Simulation summary

Compound & Space group & System & Theory & Remark & Result & lab value \\
\hline
La$_4$GeS$_3$ & I4/mmm & - & r²SCAN+rVV10 & - & ΔE$_f$ -2.14 eV/atom & - \\
Ge$_5$Se$_4$S & C2/m & - & HSEsol & - & computed band gap 0.00 eV & - \\
GaIr$_2$ & Pmm2 & nonmagnetic calculation & r²SCAN & - & volumetric mass density 17.85 g/cm³; cohesive energy E$_c$ 5.95 eV/atom; DOS at E$_F$ 0.463 per eV per atom & - \\
GaRuCoHf & F$\bar{4}$3m & - & r²SCAN & - & net magnetic moment μ 0.00 Bohr magnetons per atom & - \\
Sn$_2$Ca$_3$As$_2$Se$_2$ & R$\bar{3}$m & - & HSE06 & - & computed band gap 0.70 eV & - \\
Hf$_3$Zn$_8$Mg$_{24}$Li$_4$O$_{40}$ & P1 & - & r²SCAN & - & volumetric mass density 5.02 g/cm³; ΔE vs. competing phases 49 meV per atom; cohesive energy E$_c$ 5.12 eV/atom & - \\
LaBi8Fe7B16O48 & P-1 & - & a learned potential, on a structure that the potential relaxed and DFT didn't & - & MLIP-relaxed volume (no DFT relaxation) 10.94 Å³/atom; formation energy from a machine-learning potential on its own relaxed structure without DFT relaxation -2.163 eV/atom; machine-learned force field energy above the hull of competing phases (MLFF-optimised geometry, not optimised by DFT) 39 meV per atom & - \\
Be4ZrN4 & C2/c & - & r²SCAN & - & volumetric mass density 3.90 g/cm³; ΔE vs. competing phases 136 meV per atom; cohesive energy E$_c$ 5.68 eV/atom & - \\
Ca2La2NiO6(O2) & P21/c & - & HSEsol & - & computed band gap 2.86 eV & - \\
BeMn & Pm$\bar{3}$m & - & r²SCAN & - & net magnetic moment μ 1.39 Bohr magnetons per atom & - \\
Cu$_3$As (copper(I) arsenide) & Pm$\bar{3}$m & (111) surface, slab: large & the study of adsorption in HSE06 (starting from r²SCAN's structures) & - & S adsorption energy (HSE06) -0.61 eV & - \\
Al$_{12}$Ba$_8$LiAsO$_{24}$ & P$\bar{4}$3m & - & r²SCANh & - & ΔE$_f$ -3.13 eV/atom & - \\
Ta4W18AsP & P4mm & - & r²SCAN & - & net magnetic moment μ 0.00 Bohr magnetons per atom & - \\
KMnTe2 & I-4m2 & - & r²SCAN & - & K$_0$ 24 GPa & - \\
Nb$_8$CoO$_9$ & Pmmm & - & r²SCAN & - & maximum local magnetic moment 1.97 μ_B; μ_0M_s 0.00 T; spin polarization ratio at the Fermi energy (absolute value) 0.00 %; energy gain of the FM state over the most stable alternative spin configuration -12.4 meV per magnetic atom & - \\
Nb$_2$BS$_2$ & R$\bar{3}$m & (0001) surface & r²SCAN+rVV10 & - & surface formation energy 0.22 J/m² & - \\
TiAlRbO$_4$ & Pna2$_1$ & (100) surface & r²SCAN & - & surface formation energy 0.51 J/m² & - \\
V$_2$SiO$_4$ & Fd$\bar{3}$m & - & r²SCAN+U & - & modulus of rigidity (G) 109 GPa; Young's modulus (Y) 277 GPa & - \\
TaNb2Ga2C2 & P-3m1 & - & r²SCAN & - & K$_0$ 182 GPa & - \\
Ti$_6$Mg$_2$C$_7$ & Fm$\bar{3}$m & - & r²SCAN & - & modulus of rigidity (G) 105 GPa; Young's modulus (Y) 267 GPa & - \\
Mo3Ru & Pm-3n & (310) surface & r²SCAN & - & surface formation energy 3.05 J/m² & - \\
Bi$_8$ZnNi$_7$Mg$_8$ & F$\bar{4}$3m & (111) surface & RPBE & relaxed again to a volume 8% larger than its try's & RPBE adsorption energy of H -0.44 eV & - \\
AlMgLuO$_4$ & Pnma & (001) surface & r²SCAN & - & surface formation energy 1.55 J/m² & - \\
SiB3N4 & R-3m & - & r²SCAN & - & computed band gap 3.60 eV & - \\
Al$_2$LaSr$_2$O$_7$ & I4/mmm & - & r²SCAN & - & ΔE$_f$ -3.21 eV/atom & - \\
Mg$_5$N$_2$Te$_2$ & Pbam & - & r²SCAN+rVV10 & - & K$_0$ 73 GPa & - \\
GeS (germanium(II) sulfide) & P6$_3$mc & - & optB86b-vdW & - & ΔE$_f$ -0.31 eV/atom & GeS (Pnma): formation enthalpy = -69 kJ/mol, or -0.358 eV/atom (298 K) \\
TaAlPbBaO$_6$ & F$\bar{4}$3m & (211) surface & r²SCAN & - & surface formation energy 1.17 J/m² & - \\
Cu3GaS4 & I-42m & - & r²SCAN & - & V/N 17.9 Å³/atom & - \\
Zr$_8$C$_6$Sb$_5$ & P2/m & - & r²SCAN & - & net magnetic moment μ 0.00 Bohr magnetons per atom & - \\
Co$_6$ScGe$_6$ & P6/mmm & - & r²SCAN & - & volumetric mass density 8.32 g/cm³; ΔE vs. competing phases 35 meV per atom; cohesive energy E$_c$ 4.49 eV/atom; DOS at E$_F$ 0.36 per eV per atom & - \\
ZnMn$_{12}$Al$_7$Si$_{11}$O$_{48}$As & P1 & element: Mn & PBEsol+U+V & - & mean Hubbard parameter U from linear-response calculations 5.81 eV; linear-response inter-site V averaged over the ligands 0.50 eV; PBEsol+U+V d-orbital weight at the VBM 17 % & - \\